Compound & Symmetry & System & Method & Remark & Isotropic hyperfine coupling constant of ¹⁷⁷Hf [MHz] & ¹⁷⁷Hf anisotropic hyperfine parameter b (A∥ = a + 2b) [MHz] \\
\hline
HfO2 & #29 & W dopant on a Hf site, charge -2, spin 1, about C1 symmetry, nucleus: Hf with 8 O at 2.03 to 2.76 Å, 3.7 Å from the atom with the most spin & HSE06 & hardly checked against measurements for such a metal; this charge is never the stable one; the electron may be partly the host's own; the isotropic part lacks core polarization & 7.56 & 0.25 \\
ordered Hf0.5Zr0.5O2 & #7 & defect pair of a La dopant on a Zr site and a Ga dopant on a Hf site, polar orthorhombic phase, Hf and Zr in alternate (001) planes, charge -1, spin 1/2, about C1 symmetry, nucleus: Hf with 7 O at 2.02 to 2.31 Å, 2.12 Å from the atom with the most spin & r²SCAN on HSE06 geometries & this charge is never the stable one; the isotropic part lacks core polarization & -7.08 & 1.28 \\